Calculated properties

Crystal & Space group & experiment & Theory & Result \\
\hline
As1 Ni1 Sb1 & P2$_1$3 & - & r2SCAN+rVV10 & density 7.90 g/cm³; energy above competing phases 31 meV/atom; cohesive energy 3.81 eV/atom; states at Fermi level 0.26 per eV per atom \\
B-tantalum(V) oxide & - & Ta2O5 (phase not stated): density 8.2 g/cm³ (printed as specific gravity); Ta2O5 (rhombic): cohesive energy 7.1745 eV per atom (0 K) & r2SCAN meta-GGA & density 8.75 g/cm³; energy above competing phases -112 meV/atom; cohesive energy 7.39 eV/atom \\
Ga9 Hf2 Y1 & P4/mmm & - & r2SCAN meta-GGA & density 8.48 g/cm³; energy above competing phases 43 meV/atom; cohesive energy 3.96 eV/atom; states at Fermi level 0.30 per eV per atom \\
O6 Sn3 W1 & C2/c & - & r2SCAN+rVV10 & density 6.50 g/cm³; energy above competing phases 35 meV/atom; cohesive energy 5.39 eV/atom \\
BiRhS & P213 & density 9.88 g/cm³ (pyrite-type derivative, 298 K, X-ray density) & r2SCAN+rVV10 & density 9.77 g/cm³; energy above competing phases -74 meV/atom; cohesive energy 4.31 eV/atom \\
As3 Sb2 Se9 & P2$_1$/c & - & r2SCAN+rVV10 & density 4.79 g/cm³; energy above competing phases 112 meV/atom; cohesive energy 2.86 eV/atom \\
Y2VO5 & C2/c & - & r2SCAN+U & density 4.57 g/cm³; energy above competing phases 68 meV/atom \\
Ta1 W3 & Fm-3m & - & revTPSS & density 18.97 g/cm³; states at Fermi level 0.42 per eV per atom \\
Cl4 Li1 V1 & P2/c & - & r2SCAN+rVV10 & density 2.64 g/cm³; energy above competing phases 1 meV/atom; cohesive energy 3.79 eV/atom \\
silver aluminium telluride (AgAlTe$_2$) & I-42d & - & r2SCAN+rVV10 & density 5.36 g/cm³; energy above competing phases -32 meV/atom; cohesive energy 3.38 eV/atom \\
Cd2 Mg1 S3 & Cmc2$_1$ & - & r2SCAN meta-GGA & density 3.91 g/cm³; energy above competing phases 8 meV/atom; cohesive energy 3.21 eV/atom \\
CuInGeS4 & I-4 & CuInGeS4 (tetragonal): density 4.09 g/cm³ (calculated from lattice parameters, X-ray) & r2SCAN+rVV10 & density 4.11 g/cm³; energy above competing phases 2 meV/atom; cohesive energy 3.85 eV/atom \\